Calculations on Hf2CS MAX phase (species: O2) with r2SCAN meta-GGA yield an energy liberated on incorporation of O2 of 9.51 eV per molecule and a first-step O2 uptake by mass of 2.0 %.
With r2SCAN meta-GGA, we obtain for Ba1 Ca1 Pt1 (#62) (species: O2) an energy liberated on incorporation of O2 of 12.19 eV per molecule and a first-step O2 uptake by mass of 1.1 %.
With r2SCAN meta-GGA, we obtain for C1 Mg6 Si1 Ti2 (#156) (species: O2) an energy liberated on incorporation of O2 of 11.89 eV per molecule and a first-step O2 uptake by mass of 32.5 %.
Calculations on Al1 Os2 Si1 (#225) (species: O2) with r2SCAN meta-GGA yield an energy liberated on incorporation of O2 of 9.61 eV per molecule and a first-step O2 uptake by mass of 2.8 %.